Simulation summary

We ran PBEsol on tetragonal Al5Ni3Pt2(110) (P4/mmm) (4.2 Å thick layer) and found that its work function is 4.9 eV.

We ran TM on monoclinic Al5Ni4Ru(100) (C2/m) (11.8 Å thick layer) and found that its work function is 4.4 eV.

When the (100) surface of AuAg8 (I4/mmm) (12.9 Å film) is calculated with GAM, the work function is 4.0 eV.

When tetragonal RuHfSc4(110) (P4/mmm) (6.8 Å thick layer) is calculated with MS-B86bl, the work function is 3.3 eV.

We ran r²SCAN on the (10-10) surface of Ba2BiI (R-3m) (13.1 Å film) and found that its work function is 3.1 eV.

We ran LDA on the (010) surface of TiMo3 (P21/m) (6.6 Å film) and found that its work function is 4.5 eV.

We ran SOGGA on the (100) surface of La2Ir2Pt2P3 (I-4m2) (4.1 Å film) and found that its work function is 4.1 eV.

We ran rev-vdW-DF2 on orthorhombic Pd2PtLa2(001) (Immm) (12.1 Å thick layer) and found that its work function is 2.6 eV.

When the (001) surface of Rh2B (Pnnm) (6.3 Å film) is calculated with HISS+SOC, the work function is 4.9 eV.

When a film with its surfaces parallel to the (111) planes of Sn3Y (approximately 11 Å thick, with Pd on the outermost Sn sites) is calculated with AM05, the work function is 2.6 eV.

When a film with its surfaces parallel to the (001) planes of InCaF6 (approximately 13 Å thick, with Cl on the outermost F sites) is calculated with SG4, the work function is 8.2 eV.

When tetragonal PtCoZr4(100) (I422) (13.0 Å thick layer) is calculated with LDA, the work function is 2.6 eV.

We ran r²SCAN on rhombohedral In4Rh2IrBa(10-10) (R-3m) (3.9 Å thick layer) and found that its work function is 3.8 eV.

We ran PBEsol on rhombohedral ZnNiIrSr(11-20) (R3m) (6.3 Å thick layer) and found that its work function is 3.9 eV.

When a film with its surfaces parallel to the (001) planes of NbTi2Ge6 (thickness ≈ 14 Å, indexed as {0001} in the underlying hexagonal cell, Zr substituted for the outermost Ti) is calculated with optB88-vdW, the work function is 3.7 eV.

We ran PBEsol on orthorhombic NiCoSi4(100) (Pmmn) (5.6 Å thick layer) and found that its work function is 4.9 eV.

We ran HSE06 on cubic Co6BSn2(111) (Fm-3m) (4.3 Å thick layer) and found that its work function is 4.4 eV.

When a film with its surfaces parallel to the (110) planes of ZrTe (zirconium monotelluride) (roughly 10 angstroms thick) is calculated with HSE06 (remark: doubtful: this k-mesh is coarse for a metal), the work function is 3.7 eV.

When the (001) surface of WMo2O6 (P42/mnm) (8.1 Å film) is calculated with PBEsol, the work function is 3.4 eV.

When monoclinic Sn3CuNi3(010) (Cm) (4.0 Å thick layer) is calculated with LDA, the work function is 4.8 eV.

When hexagonal In3CuCa3Si2(10-10) (P-62m) (6.2 Å thick layer) is calculated with LDA, the work function is 3.6 eV.

We ran HSE06 on tetragonal Rh2Ir3(110) (I4/mmm) (5.7 Å thick layer) and found that its work function is 5.2 eV.

We ran r²SCAN on a neutral Cl vacancy in a sheet of AgBrCl (36-atom cell) (remark: doubtful) and found that its work function is 6.5 eV.

We ran LDA on tetragonal Al3CuAg(110) (I4mm) (11.9 Å thick layer) and found that its work function is 4.5 eV.